Simulation summary

* (11$\bar{2}$0) rhombohedral germanium telluride surface, 8.5 Å thick film: PBE EA 4.1 eV [experiment: GeTe (R3m): electron affinity = 4.2 eV (2e+20 carriers per cm³, from Al-Al2O3-GeTe junction, tunnelling)]
* SiSn (space group Imm2), (010) surface, 3.7 Å film, hydrogen-capped: PBE EA 3.4 eV
* WSSe (space group P$\bar{3}$m1, no. 164), atomically thin sheet, 2-layer slab: PBE+D3(BJ) EA 3.4 eV
* (100) Na$_{3}$HF$_{2}$ surface (space group C2/m, no. 12), 10.0 Å thick film: PBEsol EA 0.9 eV
* alpha-quartz SiO2 (space group P3221), (0001) surface, 9.2 Å film: PBE+D3(BJ) EA 4.9 eV [experiment: SiO2 (amorphous): electron affinity = 0.9 eV (300 K, approximate)]
* (100) InGa$_{2}$As$_{3}$ surface (space group Imm2, no. 44), 6.1 Å thick film: revPBE+D3(BJ) EA 4.5 eV
* (110) zinc-blende SiGe surface (space group F$\bar{4}$3m, no. 216), H-capped slab of thickness 11.9 Å: PBE EA 3.5 eV
* cubic Cs3AlF6 (space group Fm-3m), (110) surface, 13.0 Å film: r²SCAN EA 0.9 eV
* In$_{2}$SeS (space group P3m1, no. 156), atomically thin sheet, 4-layer slab: HSE06@PBE (remark: doubtful) EA 4.4 eV
* ZnS, (10-10) film, about 13 Å thick: PBE+D3(BJ) EA 3.8 eV
* (11$\bar{2}$0) TiSiC$_{2}$ surface (space group R3m, no. 160), 6.4 Å thick film: PBE EA 3.5 eV
* Hg3Zn2Se2Te3 (space group R3m), (11-20) surface, 8.9 Å film: r²SCAN+D3(BJ)-ATM EA 4.3 eV